Computed values

formula, space group, system, method, remark, result
Ni2As (112), "Cmc21, orthorhombic", no spin, r²SCAN, -, γ_surf 1.27 J/m²
Sc3NiPt2 (21-32), "P-3m1, trigonal", no spin, r²SCAN, -, γ_surf 1.50 J/m²
CuInO3, P63/mmc, -, r²SCAN, -, mass per unit volume 6.66 g/cm³; E_compound − E_competing phases 58 meV atom⁻¹; density of states at the Fermi level 0.30 per eV per atom
Sr5PtSe4, "R-3m, rhombohedral", -, r2SCANh, -, calculated band gap 2.37 eV
LaGdO3 (lanthanum gadolinium oxide), "P3m1, trigonal", -, r²SCAN, -, formation enthalpy -3.69 eV/atom
PbSbTeSeI, "R-3m, rhombohedral", -, r2SCAN+rVV10, -, mass per unit volume 6.53 g/cm³; E_compound − E_competing phases 17 meV atom⁻¹; energy of cohesion 2.94 eV/atom
SrSi4O9, "P21, monoclinic", -, r²SCAN, -, mass per unit volume 2.92 g/cm³; energy of cohesion 6.36 eV/atom
In2Sn7Te10 (001), "P4/mmm, tetragonal", -, r2SCAN+rVV10, -, γ_surf 0.27 J/m²
FeNiGa, "F-43m, cubic", -, r²SCAN, -, shear modulus G 47 GPa; Young's modulus E 127 GPa
MnNi2In2, P-3m1, (0001) surface, r²SCAN, -, γ_surf 1.03 J/m²
NaYS2 (sodium yttrium sulfide), "R-3m, rhombohedral", -, r2SCAN+rVV10, -, incompressibility 51 GPa
Ba2PdH4, P21/c, -, r2SCAN+rVV10, -, atomic volume 17.7 Å3/atom
AcAg35, "P-6m2, hexagonal", -, r²SCAN, -, calculated band gap 0.00 eV
Sc2NiGe6, "C2/m, monoclinic", H(i) center, BEEF-vdW, in a cell of 18 atoms, H binding energy (one added atom) -0.60 eV; partial atomic volume of a single added H atom 2.3 Å3
ScMn5Ga7, "Imm2, orthorhombic", -, r²SCAN, -, shear modulus G 48 GPa; Young's modulus E 119 GPa
bismuthinite (Bi2S3), Pnma, (101) surface, r2SCAN+rVV10, -, γ_surf 0.36 J/m²
Hf2ZrO6 (31-1), "P21/c, monoclinic", against: InP, "band alignment (HSE06, as a correction to r2SCAN)", -, barrier height for electron injection from InP (HSE06) 1.73 eV; HSE06 hole injection barrier from InP 2.31 eV; HSE06 limiting barrier height from InP at the most stable surface 1.73 eV
Bi9AuNb4W4O36, "Pm, monoclinic", -, r²SCAN, -, shear modulus G 44 GPa; Young's modulus E 110 GPa
Zn2PtO4 (001), "P21/m, monoclinic", -, r²SCAN, -, E_vac − E_VBM 5.73 eV
Na3Ni2TaO6, "C2/m, monoclinic", -, r2SCAN+U+rVV10, -, atomic volume 10.6 Å3/atom
ZnSCl2, "R3, rhombohedral", -, HSE, -, calculated Eg (direct) 3.80 eV
C15 CaNi2, -, -, r²SCAN, -, mass per unit volume 5.80 g/cm³; E_compound − E_competing phases -4 meV atom⁻¹; energy of cohesion 3.92 eV/atom; density of states at the Fermi level 0.74 per eV per atom
Ag3VSe4, "P-43m, cubic", -, r²SCAN, -, atomic volume 29.3 Å3/atom
Ni6ZnGa5, "P-6m2, hexagonal", -, r²SCAN, -, magnetization M 0.00 μ_B/atom